DFT results

[PBEsol+D3(BJ)] Na2TlPO4 (I-42m), (100) surface, 8.4 Å film: calculated minimum direct energy gap = 1.959 eV
[r²SCAN] tetragonal Na2AgCl3 (I4/mmm, #139): calculated minimum direct energy gap = 4.035 eV